First-principles data

cubic perovskite CsYbCl₃ (Pm3̄m), +1.6% axial strain in the [110] direction by SG4 → average volume per atom 30.3 Å³ per atom
orthorhombic Ag₂ScF₅ (Immm), at 6 GPa by r2SCAN+SOC → average volume per atom 13.2 Å³ per atom
BaMgTl2Cl6 (R-3) by DFT (PBEsol) → average volume per atom 30.0 Å³ per atom
Mg2SeS (P4/mmm), 3 + 3 superlattice by DFT (PBEsol) → average volume per atom 18.8 Å³ per atom
tetragonal BaIn₂Te₄ (P4/nbm) by PET-OMAD-S (machine-learned potential) → average volume per atom 36.3 Å³ per atom
rhombohedral CsYIn₂I₆ (R3) by DFT (PBEsol) → average volume per atom 46.7 Å³ per atom
CaCdF4 (P4/mmm) by r2SCAN+D4 → average volume per atom 13.1 Å³ per atom
monoclinic Ta₂CrTiMn₂ (C2/m) by PET-OMat-S (machine-learned potential) → average volume per atom 14.2 Å³ per atom
tetragonal Nb₂Ru (P4/mmm) by GAM → average volume per atom 16.7 Å³ per atom
orthorhombic CuAgGa₄As₂S₄ (C222) by r2SCAN+D4+SOC → average volume per atom 20.7 Å³ per atom
tetragonal HfSn₃O₈ (P4̄m2), -1% axial strain in the [001] direction by SevenNet-l3i5+D3(BJ) (machine-learned potential) → average volume per atom 13.9 Å³ per atom
tetragonal AlP (P4₂/mnm), (100)-plane biaxial strain: +1.5% by DFT-LDA → average volume per atom 21.2 Å³ per atom
AlBNP (P3m1), -0.75% biaxial strain in the (0001) plane by DFT (r2SCAN) → average volume per atom 11.3 Å³ per atom
tetragonal CoPt₈ (I4/mmm), (001)-plane biaxial strain: -0.75% by SevenNet-0 (machine-learned potential) → average volume per atom 15.3 Å³ per atom
rhombohedral Nb₂Mn₃Sn (R3̄m) by HISS (remark: doubtful) → average volume per atom 17.8 Å³ per atom
orthorhombic Sb₂Ga₂PAs₃ (Pmm2) by PET-OMAD-S (machine-learned potential) → average volume per atom 26.3 Å³ per atom
cubic TiOsGa₂ (F4̄3m) by DFT (r2SCAN) → average volume per atom 14.5 Å³ per atom
orthorhombic Pt₂CuAl (Pmmm) by DFT (r2SCAN) → average volume per atom 13.8 Å³ per atom
cubic Ir₇In (Fm3̄m) by DFT (PBEsol) → average volume per atom 14.6 Å³ per atom
monoclinic BaAg₂SiTeS₂Se (Cm) by DFT (PBEsol) → average volume per atom 24.9 Å³ per atom
wurtzite GaSb (P6₃mc) by DFT-LDA → average volume per atom 27.6 Å³ per atom
Ga3AlN3As (P3m1) by BLYP → average volume per atom 14.8 Å³ per atom
trigonal SnGeSi (P3m1) by rVV10 → average volume per atom 27.2 Å³ per atom
rhombohedral InB₄NAs₄ (R3m), (101̄0)-plane biaxial strain: -2.4% by MACE-MPA-0 (machine-learned potential) → average volume per atom 14.0 Å³ per atom
B27 TiSi, (001)-plane biaxial strain: +1% by SevenNet-l3i5 (machine-learned potential) → average volume per atom 15.1 Å³ per atom
hexagonal Zr₃Bi (P6₃/mmc) by DFT (r2SCAN) → average volume per atom 23.0 Å³ per atom
Zr4B2TeSe (P-6m2) by hybrid DFT (HSE06) → average volume per atom 18.2 Å³ per atom
cubic Hf₂RuCu (Fm3̄m) by PET-OMAD-S (machine-learned potential) → average volume per atom 16.6 Å³ per atom
tetragonal LaPd₅P (P4/mmm) by DFT (r2SCAN) → average volume per atom 17.1 Å³ per atom
orthorhombic ordered Mo₀.₂₅W₀.₇₅ (Immm), (010)-plane biaxial strain: -2% by PET-OMat-S (machine-learned potential) → average volume per atom 15.7 Å³ per atom
K2RbBiF6 (R3), +3% biaxial strain in the (11-20) plane by DFT (r2SCAN) → average volume per atom 21.2 Å³ per atom
orthorhombic CoNiB₂ (Amm2), at 4 GPa by PET-OMat-S (machine-learned potential) → average volume per atom 7.8 Å³ per atom